Calculated properties

rhombohedral BTO, Ir_Ba
functional: r²SCAN with HSE06 band edges
remark: spin-orbit coupling matters here, and is left out; less sure for a partly filled d or f shell; the host's gap is unsure
(+5/+4) defect level above the top of the valence band: 0.93 eV
(+5/+4) defect level below the bottom of the conduction band: 3.02 eV
(+4/+3) defect level above the top of the valence band: 1.22 eV
(+4/+3) defect level below the bottom of the conduction band: 2.74 eV
(+3/+1) defect level above the top of the valence band: 1.30 eV
(+3/+1) defect level below the bottom of the conduction band: 2.66 eV

reaction NiCp(NO)* → Ni(NO)* + (Cp)* on Ni/Si-terminated NiSi(111) precovered with 5.2 CH3 per nm², 1.16 nm² cell
functional: harmonic transition-state theory on RPBE//rev-vdW-DF2
remark: the layer rearranges into a higher form than its reference, and a lower one may exist; an adsorbed state may be short-lived; a lower path may have been missed; may be too fast, as any rise to the separated fragments isn't counted; the reactant is unbound in this method, so this means little
log10 k_fwd (s⁻¹) at 200 °C: -1.8
log10 k_fwd (s⁻¹) at 300 °C: 1.0
log10 k_fwd (s⁻¹) at 400 °C: 3.0

dissociation of adsorbed O2 into 2 O adatoms on Ir(111) with CO preadsorbed at 7.8 nm⁻², 1.03 nm² cell
functional: RPBE//rev-vdW-DF2
remark: any barrier to entering the layer is left out
Ea,app (from the gas-phase reactant): -0.07 eV

theta-Al2O3 in C2/m, vacancy of Al next to interstitial H, charge -1, spin 1/2, on the Al site with 4 O at a mean 1.77 Å, about Cs symmetry, nucleus: Al with 4 O at 1.73 to 1.79 Å, 3.19 Å from the atom with the most spin
functional: PBEsol on HSE06 geometries
remark: the sign means little, as η is near 1
²⁷Al quadrupolar coupling constant: -4.89 MHz

clean m-HfO2(-111), etch step *HfCl + HCl(g) → *HfCl-Cl + H (on 1 O), where Cl is shared with Hf (HCl splitting its H-Cl bond; once the site has reacted with 1 HCl), 1.31 nm² cell
functional: r²SCAN+rVV10
remark: the saddle covers only a later part of the step
q_Bader(Hf, reacting atom) at the TS: 2.70 e
q_Bader(O, reacting atom) at the TS: -1.32 e
q_Bader(Cl, reacting atom) at the TS: -0.72 e
q_Bader(H, reacting atom) at the TS: 0.62 e

InSb (F-43m) with Si replacing 1.56% of the Sb atoms (2.3×10²⁰ cm⁻³), periodic array of neutral dopants, at the undoped r2SCAN+rVV10 lattice
functional: r2SCAN
remark: not checked against measurements
mean lattice strain Δa/a on cell relaxation: -0.140 %
doping-induced linear strain coefficient β (ε = βN): -6.19 Å^3
calculated bandgap shift caused solely by the dopants' lattice strain: 0.026 eV

glassy GeO2, reaction Ge-O + HCl → Ge-Cl + H-O of one molecule with one Ge-O bond, at one 1.74 Å bond picked for a low product, with the attacked Ge bonded to 4 O, and the leaving O to 2 Ge at an angle of 136° to the bond
functional: r²SCAN+rVV10
remark: not checked against measurements; a learned potential made the glass
energy of the unreacted molecule adjacent to the bond vs. the isolated molecule and guest-free glass: -0.48 eV

cubic diamond (carbon), Pt_C, charge +1, spin 1/2, about C3v symmetry, nucleus: Pt with 7 C at 1.86 to 2.52 Å, part of the defect, 1.86 Å from the atom with the most spin
functional: PBEsol on HSE06 geometries
remark: transition-metal guests' couplings missed their lab check; the orbital term is left out, and may be large
axial hyperfine parameter b for platinum-195 (defined by A∥ = a + 2b): 540 MHz

α-cristobalite SiO2 (101) with silanol number αOH = 4.9 nm⁻² (single silanols), Sc atom (bonded to 11 C, and to O of the surface) of intact adsorbed Sc(MeCp)3, coverage 0.61 per nm²
functional: r²SCAN ΔSCF on r²SCAN+rVV10 geometries
remark: not checked against measurements; partly dissociated, with a bond stretched by over 18%; less sure for a transition metal in a compound
core-level Sc 2p3/2 binding-energy shift (relative to Sc bonded to 15 C in gaseous Sc(MeCp)3): -0.52 eV
initial-state part of the Sc 2p3/2 shift (relative to Sc bonded to 15 C in gaseous Sc(MeCp)3): -0.01 eV
final-state (screening) part of the Sc 2p3/2 shift (relative to Sc bonded to 15 C in gaseous Sc(MeCp)3): -0.51 eV

•N≡Ga3 dangling bond with an added H, near the interface of Si3N4 on polar-face GaN, 1.0 Å into the GaN from interface 2, the N face, (000-1), of GaN against Si3N4
functional: r2SCAN
remark: one site in one model; a lower structure may be missing; not checked against measurements
detachment energy of hydrogen as a free atom, with the charge state staying at 0: 4.62 eV
binding energy of H in the p-type limit (EF at the GaN VBM, free-atom reference, positive if bound): 4.62 eV
binding energy with respect to free atomic hydrogen for a mid-gap Fermi level in GaN (positive means favourable): 4.35 eV
Eb vs. free H atom (EF = Ec of GaN, > 0 if bound): 3.17 eV

pristine wurtzite ZnO(10-10), C atom (bonded to 3 H and C) of intact adsorbed EtSH, coverage 0.75 per nm²
functional: r²SCAN ΔSCF on r²SCAN+rVV10 geometries
remark: not checked against measurements; at best metastable, as a reacted form is lower
binding-energy shift of the C 1s photoelectron peak relative to C attached to 3 H and one C in gaseous ethanethiol: -0.18 eV
initial-state part of the C 1s shift (relative to C bonded to 3 H and C in gaseous EtSH): 1.15 eV
final-state (screening) part of the C 1s shift (relative to C bonded to 3 H and C in gaseous EtSH): -1.33 eV

cubic gallium(III) arsenide, B_Ga–Vac_As pair, net spin 0 μB at charge +1 and 1 μB at charge 0, in a metastable form at charge 0
functional: DD-r²SCAN
remark: such values missed their lab check
Eem^vert (e⁻ capture, initial q = +1): 0.26 eV
vertical photoionisation energy for electron release from charge state 0: 0.59 eV
vertical emission energy for recombination of a valence band hole with the defect in charge state 0: 0.75 eV
Franck-Condon photoionization energy for hole release from charge +1: 1.09 eV

H-covered GaN(000-1) surface, neutral As atom on N's site, H on three top atoms in four, 1.05 nm² cell
functional: r²SCAN+rVV10
remark: this method missed its lab check
energy change on moving the solute from the fifth atomic layer to a covered top-layer site (negative if favourable): -0.67 eV
surface segregation energy from the fifth atomic layer to a threefold site (negative if favourable): -2.71 eV
E_seg (atomic layer 5 → 3, negative if favorable): -0.39 eV

monoclinic zirconium dioxide, Mg_Zr–N_O pair, charge 0, at a 3-fold site of O, C1 symmetry
functional: PBEsol at r²SCAN's lattice
N-O bond distance at the defect site: 1.364 Å

MgO (magnesia) in #225, Cu_Mg, net spin 1 μB at charge 0 and 0 μB at charge -1
functional: DD-r²SCAN
remark: such values missed their lab check
Eem^vert (e⁻ capture, initial q = 0): 1.88 eV
vertical photoionisation energy for electron release from charge state -1: 4.87 eV
vertical emission energy for recombination of a valence band hole with the defect in charge state -1: 3.76 eV
Franck-Condon photoionization energy for hole release from charge 0: 6.74 eV

gas-phase reaction GeCl4 + (CH3)3CNH2 → GeCl3NHC(CH3)3 + HCl
functional: PBE0-D3(BJ)//ωB97X-D3(BJ)
remark: the same calculation in ωB97M-V missed its lab check on activation energies
298 K activation enthalpy for the singlet channel measured from the separated-reactant asymptote: 34.1 kJ mol⁻¹

near-interface O interstitial in the o-Hf0.5Zr0.5O2(100)/a-SiO2 stack, 1.2 Å into the amorphous SiO2 from interface 1, bonded to 1 O + 1 Si at charge +2, bonded to 1 Hf + 1 Si at charge -2
functional: HSE06
remark: one site in one model
total spin moment in charge state -2: 0.00 μB
d(O–Si), shortest bond of the O atom, q = -2: 1.601 Å
partial charge of the oxygen atom from intrinsic atomic orbitals, charge state -2: -0.85 e

gas-phase dissociation Si(OMe)3(dmae)⁺ → Si(OMe)3⁺ + dmae, dmae: 2-dimethylaminoethoxo
functional: ωB97M-V//ωB97X-D3(BJ)
remark: not checked against measurements
dissociation energy at 0 K: 4.08 eV

amorphous In-Ga-Zn oxide (In:Ga:Zn = 3:2:1), O atom (bonded to 2 In and 1 Zn; 3.50 Å from the defect) at interstitial H (charge -1; as a hydroxyl; nearest metals Zn at 2.2 Å, Zn at 2.4 Å, Zn at 2.5 Å, In at 3.0 Å and In at 3.1 Å)
functional: LAK on r²SCAN geometries
remark: such values missed their lab check; a learned potential made the glass; the structure isn't a minimum in HSE06; it may ionize in a larger cell; metals trap two of the electrons, and in HSE06 such forms are almost never as stable as charge +1
NQCC C_Q for ¹⁷O: 4.94 MHz

TiC in Fm-3m, dissolved In, rich limits set by the pure elements or spontaneous vacancies, ignoring other compounds
functional: RPBE on r²SCAN geometries
remark: the same calculation in r2SCAN missed its lab check
equilibrium activation energy for diffusion by the C vacancy mechanism, relative to its most stable site (Ti-rich limit): 2.73 eV
C-rich equilibrium activation enthalpy of diffusion via V_C, with its most stable site as the zero of energy: 4.20 eV

bulk GaN (P63mc) in which zirconium occupies 6.25% of the gallium positions (impurity density 2.7×10²¹ cm⁻³), periodic array of neutral dopants, at the undoped r2SCAN lattice, no spin-orbit coupling
functional: HSE06 on r²SCAN geometries
remark: not checked against measurements; dopant states pin the Fermi level, so the carrier count is an estimate
rigid-band Fermi level above the CBM of the pristine host at the same electron density: 1.591 eV
DOS(EF) of the pristine host under equivalent rigid-band electron doping: 2.6e+21 per eV per cm³

diamond cubic silicon, Bi_Si–S_Si pair, charge 0, spin 1/2, about Cs symmetry, nucleus: Si with 4 Si at 2.35 to 2.37 Å, 3.73 Å from the atom with the most spin, mean of 2 alike
functional: PBEsol on HSE06 geometries
remark: probably depends on the cell's size
atomic spin population (Voronoi partitioning): 0.014 electrons

Pca2₁ ZrO2:N (3.12% anion-site substitution, 1.56% of O sites vacant for charge compensation), clamped to the polar phase's (001) plane at 0% biaxial strain, in its own lowest orientation, Zr32O61N2 cell
functional: HSE06 on r²SCAN+rVV10 geometries
remark: not checked against measurements
calculated band gap (counting any defect levels): 4.6 eV

unmodified molybdenum (110), ordered monolayer of the thiol C7H8S (R-SH → RS* + ½ H2, R = benzyl), 4.77 molecules per nm², 2 per cell
functional: BEEF-vdW on rev-vdW-DF2 geometries
remark: not checked against measurements
energy of reaction per attached molecule starting from the unfunctionalised substrate and the gas (negative if downhill): -2.20 eV
work function Φ of the uncoated substrate: 4.79 eV

antiferrodistortive STO, Mg_Ti, net spin 1 μB at charge -1 and 0 μB at charge -2
functional: DD-r²SCAN
remark: one charge is never the lowest (negative U); depends on the cell's size; may include a distortion of the host itself
mass-weighted lattice relaxation ΔQ between the -1 and -2 charge states: 2.96 amu^½ Å
maximum displacement of any atom between the q = -1 and q = -2 geometries: 0.22 Å

Si-Si oxidation step for SiGe in aqueous H2O2 (cluster model: Si(OH)3-Si(SiH3)2GeH3), 3 further explicit waters, etchant at 1 mol/L, an alternative to the lowest path found, multistep oxidation
functional: ωB97M-V/SMD//B3LYP-D4
remark: this method missed its lab check; probably too high, as this functional overestimates saddles with a long O-O bond
overall free-energy barrier ΔG‡ (25 °C, largest climb from the reactants or any earlier minimum): 106.6 kJ mol⁻¹

ZrF3-NH2 + H2O2 reaction (aq, Zr–N cleavage, O–O retained, cluster model of oxidized Zr nitride surface), 3 further explicit waters, etchant at 1 mol/L, a path on which the metal first binds the new group
functional: ωB97M-V/C-PCM//B3LYP-D4
remark: this method missed its lab check; includes the metal's uptake of water; the metal may hold too few waters
product-complex free energy at 25 °C, referenced to the free reactants: -191.0 kJ mol⁻¹

W_i in amorphous GeS2, charge +4, mean over cells' lowest sites
functional: r2SCAN
remark: this method missed its lab check; a learned potential made the glass; the guest binds to a flaw of the glass in some cells
shortest W–X distance (X = any atom): 2.12 Å

SiH3 adsorbate on the Si-terminated (111) surface of CoSi2 precovered with 2.7 C₅H₅ per nm², 1.49 nm² cell
functional: optB88-vdW//rev-vdW-DF2
remark: the same calculation in rev-vdW-DF2 missed its lab check on clean surfaces; the search may have missed a lower arrangement of the layer; the clean surface's cell may differ in width
adsorption energy difference from the bare surface (positive if weaker): 0.09 eV

diffusion of the pair of substitutional Mg and a vacancy on Al sites along the Σ5 (310)[001] symmetric tilt grain boundary in L12 Al3Sc
functional: RPBE
remark: not checked against measurements
defect formation energy at the boundary minus that of the same defect in bulk Al3Sc: -1.18 eV

amorphous In-Ga-Zn oxide (In:Ga:Zn = 5:1:3), Zn atom (bonded to 4 O; to 5 O without the defect; 3.33 Å from the defect) at interstitial H (charge -1; as a hydroxyl; nearest metals Ga at 2.3 Å, Zn at 2.4 Å, In at 2.7 Å, Zn at 2.8 Å and In at 2.9 Å)
functional: LAK on r²SCAN geometries
remark: such values missed their lab check; a learned potential made the glass; it may ionize in a larger cell; metals trap two of the electrons, and in HSE06 such forms are almost never as stable as charge +1; includes a lasting rearrangement of the glass
nuclear quadrupole coupling constant C_Q of ⁶⁷Zn: -30.4 MHz

gaseous ZnHI, name: hydridoiodozinc
functional: binary-encounter-Bethe (BEB) theory on G0W0 levels//ωB97X-D3(BJ)
remark: not checked against measurements
total ionization cross section at an incident electron energy of 70 eV: 8.88 Å²
total ionization cross section at an incident electron energy of 100 eV: 8.37 Å²
total ionization cross section at an incident electron energy of 200 eV: 6.58 Å²
total ionization cross section at an incident electron energy of 500 eV: 4.04 Å²
total ionization cross section at an incident electron energy of 1000 eV: 2.55 Å²